ZrTa3Co2 in Fmm2 / r2SCAN / N(E_F): 0.87 per eV per atom